TiIr2O7 (space group No. 65) by r²SCAN+rVV10 → calculated least direct gap 0.27 eV
BaMn2N2 (space group No. 62) by r2SCAN meta-GGA → volume 15.3 Å³ per atom
Sr2YBiSe5 (space group No. 62) by r²SCAN+rVV10 → calculated band gap 1.95 eV
Co8(AsPO7)(P2O7)3 (space group No. 1) by r²SCAN+U → density 4.16 g/cm³, energy above competing phases 7 meV/atom